Computed values

crystal; symmetry; theory; result
TiAl5 (021); Cmmm; r2SCAN meta-GGA; work function 4.23 eV
Sr4Dy4AgCu2AuTe6Se6; Pm; r2SCAN+rVV10; bulk modulus 49 GPa